DFT results

Calculations on the reaction butanal → butanal* (bound by its C and its O) on amorphous TiO2 film surface with an areal OH density of 4.1/nm² (at a gas pressure of 10 Pa, in a 1.46 nm² simulation cell) with transition-state theory on r2SCAN+rVV10 (remark: this method missed its lab check on sticking probabilities; one patch of a glass that a learned potential made; with estimated vibrations) yield a log10 of the frequency factor for reaction of the adsorbed molecule in s⁻¹ at 250 °C of 12.1 and a log10[k(250 °C)/s⁻¹] for the adsorbed precursor state reacting of 8.1.
Calculations on the reaction O-H* + Ru(EtCp)2 → O-Ru(EtCp)* + EtCpH (Ru(EtCp)2 = bis(ethylcyclopentadienyl)ruthenium) at a full inhibitor layer of 3-hexyne (bound by hexyne + H* → C6H11*; 2.5 per nm²), less one molecule per cell, on amorphous HfO2 film surface with an areal OH density of 6.7/nm² (at a gas pressure of 10 Pa, in a 1.19 nm² simulation cell) with transition-state theory on r2SCAN+rVV10 (remark: not checked against measurements; crowded by its periodic images; from a constrained structure, not a true saddle; one patch of a glass that a learned potential made; with estimated vibrations) yield a log10 of the net rate per site in s⁻¹ at 150 °C, ignoring competing reactions of -19.3, a log10 of the net rate per site in s⁻¹ at 250 °C, ignoring competing reactions of -15.8 and a log10 of the net rate per site in s⁻¹ at 350 °C, ignoring competing reactions of -13.5.
With rev-vdW-DF2//r2SCAN+rVV10, we obtain for tricarbonyl(1,3-cyclohexadiene)ruthenium adsorbed on dried amorphous SiO2, with strained, exposed Si and 1.4 free OH per nm² (associative (non-dissociative) adsorption at 0.69 nm⁻²) (remark: the same calculation in r2SCAN+rVV10 missed its lab check; one small patch, and a learned potential made the glass; the surface is metastable, as it has a lower form) an adsorbate binding energy Eb (more negative = stronger binding) of -0.68 eV.
Calculations on Bi cluster with 2 atoms on Cu(100) (lowest-energy structure found, unreacted with the surface) with r2SCAN+rVV10 (remark: this method missed its lab check) yield an energy gain per atom on clustering of isolated adatoms (positive if clustering is favourable) of 0.09 eV, a binding energy of one atom to the rest of the adsorbed cluster, relative to an isolated adatom (positive if bound) of 0.19 eV and an energy released per atom on forming the adsorbed cluster from free gas-phase atoms (positive if exothermic) of 3.48 eV.
With r2SCAN+rVV10//rev-vdW-DF2, we obtain for Ti(HN(CH3)2)N adsorbed on N/Ti-terminated TiN(100) (remark: the same calculation in rev-vdW-DF2 missed its lab check) a formation energy taking Ti(s), CH4(g), NH3(g) and H2(g) as the reference states of 1.72 eV.
Calculations on interstitial Ru in 3C-SiC (F-43m) (in the lowest form on its migration path) with DFT (PBEsol) (remark: a rival form or path lies close; not checked against measurements) yield a triply degenerate eigenvalue of the elastic dipole tensor (q = +2, EF = Ev, > 0 for dilatation of the crystal) of 17.6 eV.
Calculations on the reaction N2O* → NO* + N* on Ru(0001) precovered with 1.9 (EtCp) per nm² (1.59 nm² cell) with optB88-vdW//rev-vdW-DF2 (remark: the same calculation in rev-vdW-DF2 missed its lab check on clean surfaces' barriers) yield a reaction barrier measured from the adsorbed reactant of 0.14 eV, a reverse activation barrier from the separately adsorbed products of 2.04 eV and an ETS − E(gas-phase reactant) of -1.43 eV.
Calculations on Be_Ga at the (111) extrinsic stacking fault in GaAs (F-43m) (-1 charge state, referenced to the corresponding bulk site on the energetically favored side of the polar fault) with PBEsol on rescaled r2SCAN geometries (VASP) (remark: not checked against measurements; uncertain by about 0.005 eV from the potential step across the fault) yield a relative defect energy ΔE at a cubic (k) site 1.2 Å from the fault mid-plane towards the anion-polar face of 0.013 eV and a site energy ΔE in a hexagonal (h) stacking environment, 2.0 Å from the centre of the planar defect towards the cation-terminated face of 0.036 eV.
With PBEsol ΔSCF on r2SCAN+rVV10 geometries, we obtain for a C atom (bonded to 3 H and C; one of 6 alike) of gaseous tris(acetylacetonato)gallium (Ga(acac)3) (free molecule) (remark: its lab check passed, but lacked some of these elements) a C 1s binding energy (referenced to the vacuum level, calibrated to one measured line) of 290.43 eV and a C 1s chemical shift referenced to the carbon atom bonded to 4 H in the free CH4 molecule of -0.41 eV.
With r2SCAN-D4//ωB97X-D3(BJ), we obtain for the gas-phase dissociative ionization e⁻ + HfEt(NMe2) → HfEt + NMe2⁺ + 2 e⁻ (remark: not checked against measurements; the spin-orbit correction may lower a closed shell slightly too much; a ground state's spin is unsure; the ion is taken intact, though it has a lower isomer) a reaction threshold energy from thermochemistry at 0 K of 12.53 eV.
Calculations on F_O in amorphous In-Ga-Zn-O (In:Ga:Zn = 2:1:1) (first shell of the O site before the defect is introduced: Zn at 1.98 Å, In at 2.07, 2.15 and 2.28 Å) with DD-PBE0 (remark: a learned potential made the glass; not checked against measurements; one site in one model) yield a transition level (-/+) below Ec of -0.16 eV.
With rev-vdW-DF2, we obtain for Pt3I8 (P41212) a volume per atom of 34.3 A^3/atom.
With transition-state theory on optB88-vdW//r2SCAN+rVV10, we obtain for bis(ethylcyclopentadienyl)ruthenium adsorbed on a full inhibitor layer of acetic acid (bound by AcOH + OH* → C2H3O2* + H2O; 4.5 per nm²), less one molecule per cell, on hydroxylated m-ZrO2(-111) with 4.5 bridging OH/nm² (supercell area of 1.33 nm²) (remark: not checked against measurements; with estimated vibrations) an activation energy of non-dissociative desorption at 250 °C (Arrhenius) of 1.19 eV, a log10 of the molecular desorption rate constant in s⁻¹ at 150 °C of 4.1, a log10 of the molecular desorption rate constant in s⁻¹ at 250 °C of 6.8 and a log10 of the molecular desorption rate constant in s⁻¹ at 350 °C of 8.6.
With transition-state theory on ωB97M(2)//PBE0-D3(BJ), we obtain for the gas-phase reaction SiEt4 + HF → SiEt3F + C2H6 (remark: not checked against measurements; the barrier from the reactants' complex may be much higher) a log10 of the pseudo-first-order rate constant in s⁻¹ at 100 Pa of co-reactant and 200 °C of -14.1, a log10 of the pseudo-first-order rate constant in s⁻¹ at 100 Pa of co-reactant and 300 °C of -11.1 and a log10 of the pseudo-first-order rate constant in s⁻¹ at 100 Pa of co-reactant and 400 °C of -9.0.
With PW6B95-D3(BJ)//ωB97X-D3(BJ), we obtain for the gas-phase reaction WF6 + SiH(NH2)3 → WHF5 + SiF(NH2)3 (second reactant: a molecular model of a hydride on nitride; surface modeled: silicon nitride) (remark: not checked against measurements; part of the path wasn't followed, so the barrier may be higher) a H(TS) − H(separated reactants) at 298 K on the singlet (S = 0) surface of 37.5 kJ mol⁻¹.
With r2SCAN+rVV10 on rescaled rev-vdW-DF2 geometries, we obtain for P in place of one Co atom in the top plane of the ferromagnetic Co(0001) surface (remark: the same calculation in rev-vdW-DF2 missed its lab check on pure metals) a substitution energy of P for Co (P referenced to gas-phase PH3 minus 3/2 H2, Co to ferromagnetic bulk Co) of -1.81 eV and an E_seg (vs. equivalent site 4.0 Å deep, negative when this site is preferred) of -1.20 eV.
With r2SCAN+rVV10 with PBEsol's Born charges and ε∞, we obtain for rutile-type TiO2 ((111) film clamped to the lattice of MoO2, space group C2/c, the ideal rutile cell's axes a ≤ b, single domain at 0 K and fixed strain) (remark: this method missed its lab check; undoped rutile TiO2 comes out much too soft) a ΔD/(ε0 ΔE) normal to the film between E = ±1 MV/cm of 106, a field-induced polarization perpendicular to the film at 1 MV/cm of 9.27 μC/cm² and an electrostatic energy density stored at 1 MV/cm along the film normal of 4.57 J/cm³.
Calculations on a pair made of an O-site vacancy and a Ga-site vacancy in InGaZnO4 (P2/m) (Ga and Zn ordered in rows, charge 0, spin 1/2, on the O site with 2 Ga and 2 Zn at a mean 1.99 Å, about C1 symmetry, nucleus: Ga with 5 O at 1.87 to 2.17 Å, 1.88 Å from the atom with the most spin) with hybrid DFT (HSE06) (remark: the isotropic part lacks core polarization) yield a ⁶⁹Ga isotropic hyperfine coupling of -96.0 MHz and an axial hyperfine coupling constant b of ⁶⁹Ga (with A∥ = a + 2b) of -0.80 MHz.
Calculations on a Ni-on-Mg substitution in MgO (Fm-3m) (defect charge +2, conc. 1E20 cm-3, temp. 300 K, relaxation-time approx., w/o free-carrier scattering) with HSE06 (partly with r2SCAN force constants) + T-matrix and Boltzmann transport (remark: the same calculation in r2SCAN missed its lab check on dopants that give free carriers; the defect's scattering is probably a little low) yield a phonon frequency at 50% cumulative lattice thermal conductivity of 5.6 THz and a phonon mean free path at 50% cumulative thermal conductivity of 36 nm.
Calculations on diffusion of the In_Si-V_Si complex in diamond cubic Si (Fd-3m) (path: the lowest for long-range travel, charge 0) with hybrid DFT (HSE06) (remark: the same calculation in r2SCAN missed its lab check) yield a volume of migration, defined as +∂Em/∂p of 1.4 Å^3, a rate of change of the diffusion barrier with equibiaxial tensile strain in the (001) plane, lowest value over orientations of -27 meV/%, a highest slope of migration energy vs. tensile biaxial strain in the (001) plane among hop orientations of 5 meV/%, a lowest (signed) strain coefficient of the migration energy among orientations, under uniaxial tension along [110] of -85 meV/% and a largest (most positive) strain coefficient of the migration energy among orientations, under uniaxial tension along [110] of 85 meV/%.
With RPBE + defect scattering theory, we obtain for a substitutional Re atom in Nb (Im-3m) a Δρ0/c in the dilute limit of 1.02 μΩ cm per at.%.
Calculations on He_i diffusion in W (Im-3m) (highest saddle point along the three-dimensional migration path, He with 3 W in its first coordination shell) with DFT (r2SCAN) yield a nearest He–W separation of 1.82 Å, a distance from He to the nearest ideal W lattice site of 1.61 Å and a He jump distance of 1.12 Å.
Calculations on the gas-phase reaction InF3(OH2) → InF3 + H2O with a collision-limit estimate on PBE0-D3(BJ) (remark: not checked against measurements) yield a log10 of an upper bound on the high-pressure rate constant in s⁻¹ at 200 °C of 6.2, a log10 of an upper bound on the high-pressure rate constant in s⁻¹ at 300 °C of 8.0 and a log10 of an upper bound on the high-pressure rate constant in s⁻¹ at 400 °C of 9.2.
With DFT-LDA, we obtain for wurtzite GaN doped with 16.7% La on the cation sites ((0001)-oriented film at 0% epitaxial strain, biaxial, one Ga40La8N48 special quasirandom structure, uniform switching through the hexagonal layered (h-BN-type) phase) (remark: the same calculation in r2SCAN+rVV10 missed its lab check; real films switch at far lower fields) an intrinsic coercive field from the maximum slope of the switching path, forward of 39.7 MV/cm and an intrinsic coercive field from the maximum slope of the switching path, backward of 39.6 MV/cm.
Calculations on gaseous SnCl3(dmae)⁻ (doublet, anion of: trichloro(2-dimethylaminoethoxo)tin) with ωB97X-D3(BJ) yield a maximum Hirshfeld net spin (α − β) at any one chlorine centre of 0.17 and a Hirshfeld spin population on the 2-dimethylaminoethoxo ligand of 0.10.
Calculations on the reaction CH3CCHC(C)O* → CH3CCHCC* + O* on Mo(321) with r2SCAN+rVV10//rev-vdW-DF2 (remark: the same calculation in rev-vdW-DF2 missed its lab check) yield a reaction barrier measured from the adsorbed reactant of 0.66 eV.
With PBEsol + defect scattering theory, we obtain for Zr on Al's site in RuAl (Pm-3m) (remark: not checked against measurements) a Δρ0/c in the dilute limit of 4.13 μΩ cm per at.%.
With HSE06-D3(BJ)//r2SCAN+rVV10, we obtain for trimethylaluminium adsorbed on a full inhibitor layer of aniline (bound by aniline + OH* → C6H6N* + H2O; 4.5 per nm²), less one molecule per cell, on amorphous Al2O3 with 7.2 OH per nm² (1.11 nm² cell) (remark: not checked against measurements; one patch of a glass that a learned potential made; the slab has a lower form) an adsorption energy of the intact molecule, negative when bound of -0.99 eV.
Calculations on the aqueous cleavage of the Si-O bond of SiF3-OGe(OH)3 (a cluster model of SiGe's oxide) by HF (3 further explicit waters, etchant at 1 mol/L, associative path) with LC-ωPBE-D3(BJ)/SMD//B3LYP-D4 (remark: this method missed its lab check) yield a Gibbs free energy of the third intermediate (adduct) relative to the separated reactants at 25 °C of 0.5 kJ mol⁻¹, a ΔG_IM4 relative to the sum of the isolated reactants (adduct, T = 25 °C) of 18.4 kJ mol⁻¹, a relative Gibbs energy of transition state 5 (Si–O scission, 25 °C, separated reactants = 0) of 25.0 kJ mol⁻¹ and a ΔG of the product complex vs. separated reactants (25 °C) of 4.2 kJ mol⁻¹.
With DFT (PBEsol), we obtain for fluorine at the coincidence-lattice interface between Mo(110) and the N-terminated (000-1) face of wurtzite-structure AlN (Γ = 1/0.84 atoms/nm², 6:5 interface supercell, twisted by 19.5°, AlN lattice strained 1.4% and -0.6%) (remark: not checked against measurements; an idealized interface, with no sites tried inside the AlN) a min E_seg vs. substitutional solute in bulk Mo (E_seg < 0: segregation favored) of -3.05 eV.
With PBEsol (partly with r2SCAN force constants) + T-matrix and Boltzmann transport, we obtain for a substitutional O atom in cubic diamond (C) (charge state -2, free-carrier scattering neglected) (remark: the same calculation in r2SCAN missed its lab check on dopants that give free carriers; from a small supercell, whose images affect the defect strongly) a 300 K lattice thermal conductivity at a defect density of 1E17 cm-3 of 2300 W/mK, a phonon heat conductivity for 1 × 10¹⁸ defects per cubic centimetre at 300 K of 2180 W/mK, a phonon thermal conductivity at 300 K and a defect density of 1 × 10¹⁹ cm⁻³ of 1560 W/mK, a lattice thermal conductivity κL (300 K, 1e20 defects/cm³) of 671 W/mK and a 300 K lattice thermal conductivity at a defect density of 1E21 cm-3 of 247 W/mK.
Calculations on a C-on-O substitution in β-Ga2O3 (4-coordinate O site, mean O–Ga bond length 2.01 Å, spin-only moments 1 μB (charge -1) and 0 μB (charge -2), charge -1 in a higher-lying local minimum) with hybrid DFT (HSE06) yield a double acceptor level (2-/-) above Ev of 3.27 eV and a double acceptor level (2-/-) below Ec of 0.94 eV.